DFT results

* Ba2Cu4Zn5 in C2/m, no. 12, (1 0 0) slab, 5.1 Å slab: HSE06 (remark: doubtful: it includes the strain energy of another functional's geometry) γ_surf 0.59 J/m^2
* chalcopyrite copper gallium telluride, (1 1 0) slab, 6.4 Å slab: LDA (remark: doubtful: it includes the strain energy of another functional's geometry) γ_surf 0.54 J/m^2
* Ta2W3 in R-3m, no. 166, (10-11) slab, 15.0 Å slab: SG4 (remark: doubtful: it includes the strain energy of another functional's geometry) γ_surf 3.89 J/m^2
* Tl2RuCl2Br4 in C2/m, no. 12, (1 1 0) slab, 22.6 Å slab: PBEsol γ_surf 0.06 J/m^2
* Pt2AuSn6 in P-31m, no. 162, (10-10) slab, 5.8 Å slab: PBEsol γ_surf 0.93 J/m^2
* Ag2SnS2Se in Cmc21, (100) surface, 12.2 Å film: PET-MAD-S 1.6 (machine-learned potential) γ_surf 0.18 J/m^2
* Ba3CrN3 in P6_3/m, no. 176, (0001) slab, 13.5 Å slab: WC (remark: doubtful: it includes the strain energy of another functional's geometry) γ_surf 0.70 J/m^2
* KLiS in P6_3/mmc, no. 194, (11-20) slab, 8.3 Å slab: r2SCAN γ_surf 0.53 J/m^2
* Ni3Al in Pmmn, (001) surface, 8.6 Å film: HSEsol (remark: doubtful: it includes the strain energy of another functional's geometry) γ_surf 2.23 J/m^2
* ZrCu3 in P6_3/mmc, no. 194, (0001) slab, 8.4 Å slab: optB88-vdW (remark: doubtful: it includes the strain energy of another functional's geometry) γ_surf 2.03 J/m^2
* barium zincate in Pnma, no. 62, (1 0 0) slab, 9.0 Å slab: PBEsol+D3(BJ) (remark: doubtful: it includes the strain energy of another functional's geometry) γ_surf 1.54 J/m^2
* GaAl2PSb2 in Cm, (010) surface, 4.2 Å film: r2SCAN+D3(BJ)-ATM γ_surf 0.65 J/m^2
* In4GaTe3Se2 in R-3m, (11-20) surface, 6.3 Å film: HSE06 (remark: doubtful: it includes the strain energy of another functional's geometry) γ_surf 0.22 J/m^2
* Ca4PdIn in C2/c, no. 15, (1 1 0) slab, 14.5 Å slab: PET-MAD-S 1.6 (machine-learned potential) γ_surf 0.67 J/m^2
* CuTiGe in I4/mmm, no. 139, (1 0 0) slab, 10.8 Å slab: HSE12 (remark: doubtful: it includes the strain energy of another functional's geometry) γ_surf 2.32 J/m^2
* vanadium(III) oxyfluoride in P4_12_12, no. 92, (0 0 1) slab, 6.1 Å slab: HSE06 γ_surf 1.37 J/m^2
* Ba2Sr2Zn in I4/mmm, no. 139, (1 0 1) slab, 12.1 Å slab: r2SCAN+SOC (remark: doubtful: it includes the strain energy of another functional's geometry) γ_surf 0.50 J/m^2
* HgP2 in Cm, no. 8, (11-20) slab, 8.3 Å slab: MS-PBEl (remark: doubtful: it includes the strain energy of another functional's geometry) γ_surf 0.46 J/m^2
* HfPdSi in P2_1/m, no. 11, (0 1 0) slab, 5.8 Å slab: rev-vdW-DF2 (remark: doubtful: it includes the strain energy of another functional's geometry) γ_surf 2.50 J/m^2
* BaPt2AsSb in P2_1/m, no. 11, (0 1 0) slab, 9.3 Å slab: WC (remark: doubtful: it includes the strain energy of another functional's geometry) γ_surf 0.83 J/m^2
* Pt3Ag2 in R-3m, no. 166, (0001) slab, 11.7 Å slab: r2SCAN+SOC (remark: doubtful: it includes the strain energy of another functional's geometry) γ_surf 1.25 J/m^2
* Ti5Ta in P-62m, no. 189, (10-10) slab, 8.7 Å slab: r2SCAN-L (remark: doubtful: it includes the strain energy of another functional's geometry) γ_surf 1.95 J/m^2
* Sc6ReO12 in R-3, no. 148, (10-11) slab, 11.7 Å slab: SevenNet-0 (machine-learned potential) γ_surf 1.16 J/m^2
* LaBi3 in I4/mmm, no. 139, (1 0 0) slab, 7.1 Å slab: SevenNet-l3i5 (machine-learned potential) γ_surf 0.57 J/m^2
* YInSnBr6 in P312, no. 149, (11-20) slab, 11.1 Å slab: LDA (remark: doubtful: it includes the strain energy of another functional's geometry) γ_surf 0.31 J/m^2
* Zr4N3 in I4/mmm, no. 139, (1 0 0) slab, 11.4 Å slab: r2SCAN+D3(BJ) γ_surf 1.93 J/m^2
* Mg3YZn3 in P6_3/m, no. 176, (0001) slab, 4.5 Å slab: LDA (remark: doubtful: it includes the strain energy of another functional's geometry) γ_surf 0.95 J/m^2
* Cs2TlVSe4 in I-42m, (001) surface, 11.5 Å film: HSE06 γ_surf 0.14 J/m^2
* cotunnite lead chloride in Pnma, no. 62, (0 0 1) slab, 14.9 Å slab: HSE06 γ_surf 0.26 J/m^2
* LaYP2 in R-3m, no. 166, (11-20) slab, 10.2 Å slab: PBEsol γ_surf 1.46 J/m^2
* Tl2Cu2HfSe4 in C2/m, no. 12, (0 1 0) slab, 7.7 Å slab: HSE06 γ_surf 0.32 J/m^2
* FeCoPd4 in P4/mmm, (110) surface, 7.6 Å film: PET-OMat-S (machine-learned potential) γ_surf 1.69 J/m^2